Compound; Symmetry; Case; Method; Remark; ΔEf [eV]
hexagonal Laves phase WBe2; -; neutral W vacancy defect, supercell of 36 atoms, under beryllium-rich conditions; HSE06 hybrid DFT; doubtful: it includes the strain energy of another functional's geometry; 3.70
Nb3Fe7CoAl; P3m1; neutral Al-on-Fe antisite (next to 6 Fe), 36-atom cell, from the pure elements; r2SCAN meta-GGA; not the ground state; -0.90